Simulation summary

Crystal  Space group  Case  Method  Remark  ΔE_sub [eV]
Bi2Au3Na2Rb  R-3m  substitutional Cs on the Rb site (Cs_Rb), site fraction 1/4  vdW-DF  doubtful: it includes the strain energy of another functional's geometry  -0.1
hexagonal tungsten disilicide  P6222  substitutional Br on the Si site (Br_Si), site fraction 1/18  HSE06  doubtful: it includes the strain energy of another functional's geometry  6.1
CsK3Mg2Pb2  Pm  Li substituting for Mg, 1 in 8  PBEsol  -  0.2
ZnSnSb2  I-42d  Cr substituting for Sn, 1 in 8  PBEsol  doubtful  1.8
Ga3Pt4Ba2Sb  C222  substitutional La on the Ba site (La_Ba), site fraction 1/6  SCAN+rVV10  doubtful: it includes the strain energy of another functional's geometry  -1.0
HfLi2Cs2Se4  C222  substitutional Ba on the Cs site (Ba_Cs), site fraction 1/8  MACE-MPA-0 (machine-learned potential)  -  -0.2
Ba2Ag4SbAs3  C222  Pb substituting for As (5-fold site), 1 in 9  LDA  doubtful: it includes the strain energy of another functional's geometry  1.2
R-phase bismuth ferrite  -  substitutional Pt on the Fe site (Pt_Fe), site fraction 1/8  r2SCAN  -  3.9
Al4Zn3Ba  P4/mmm  substitutional Sn on the Al site (Sn_Al), site fraction 1/16  PBEsol  doubtful  -0.1
Zn2Pt9Hf  P4/mmm  substitutional Au on the Pt site (Au_Pt) (site 3 of 4), site fraction 1/18  HSE06  -  0.4
HgO (mercuric oxide)  P3221  substitutional Tl on the Hg site (Tl_Hg), site fraction 1/12  r2SCAN  doubtful: it includes the strain energy of another functional's geometry  -0.1
Co7Zr4Ge6  Im-3m  substitutional Ga on the Co site (Ga_Co) (6-fold site), site fraction 1/14  LDA  doubtful: it includes the strain energy of another functional's geometry  2.3
atokite (SnPd3)  -  substitutional Ni on the Pd site (Ni_Pd), site fraction 1/24  LDA  doubtful: it includes the strain energy of another functional's geometry  0.6
Y2CoNiB2N2  P-4m2  Cd substituting for Co, 1 in 4  PBEsol  -  2.7
In4NP3  Pmm2  Si substituting for N, 1 in 4  r2SCAN  -  0.7
Hf3Ge2  P4/mbm  substitutional W on the Hf site (W_Hf) (6-fold site), site fraction 1/18  PET-OMat-S (machine-learned potential)  -  1.5
Bi2ZrHf3As2  P3m1  substitutional P on the As site (P_As) (next to 6 Hf), site fraction 1/8  PBEsol  -  -0.9
Bi2SrO4  C2/m  substitutional Ca on the Sr site (Ca_Sr), site fraction 1/4  r2SCAN+D3(BJ)  -  0.1
Bi2RuZr6  P31m  substitutional Hf on the Zr site (Hf_Zr) (14-fold site), site fraction 1/18  PBEsol  -  0.1
In7AsSb6  I-4m2  Sn substituting for In (site 2 of 4), 1 in 14  HSE06  doubtful: it includes the strain energy of another functional's geometry  1.1
Fr2VOF5  I4mm  N substituting for O, 1 in 4  PBEsol  -  5.6
TaCl4 (tantalum tetrachloride)  C2/m  substitutional Sb on the Ta site (Sb_Ta), site fraction 1/12  HSE06+D3(BJ)  -  3.5
Ir2YSi2  Cmme  substitutional Zr on the Y site (Zr_Y), site fraction 1/6  optB88-vdW  doubtful: it includes the strain energy of another functional's geometry  0.8
In3CuAu2Y2Ca  Cm  substitutional Pd on the Au site (Pd_Au), site fraction 1/6  r2SCAN+SOC  doubtful: it includes the strain energy of another functional's geometry  0.1
CuO (cupric oxide)  P42/mmc  substitutional Ge on the O site (Ge_O), site fraction 1/16  HSE06  -  1.5
Cr3Si-type AlMo3  -  substitutional Bi on the Mo site (Bi_Mo), site fraction 1/24  AM05  doubtful: it includes the strain energy of another functional's geometry  3.8
Ni5Nb  F-43m  substitutional W on the Nb site (W_Nb), site fraction 1/4  rev-vdW-DF2  doubtful: it includes the strain energy of another functional's geometry  1.2
Al2GaSc2N5  R-3m  substitutional Sn on the Ga site (Sn_Ga), site fraction 1/4  r2SCAN  -  2.3
4H-silicon carbide  P63mc  substitutional Be on the Si site (Be_Si) (site 1 of 2), site fraction 1/36  PBEsol  doubtful: the cell isn't fully relaxed  3.7
Si  P2221  As substituting for Si (site 7 of 7), 1 in 36  PET-MAD-S 1.6 (machine-learned potential)  -  0.1
Cr3N2  C2/m  substitutional O on the N site (O_N) (site 2 of 3), site fraction 1/18  r2SCAN  -  -0.9
GaCdNO  Pca21  substitutional Hg on the Ga site (Hg_Ga), site fraction 1/8  r2SCAN+rVV10  -  5.4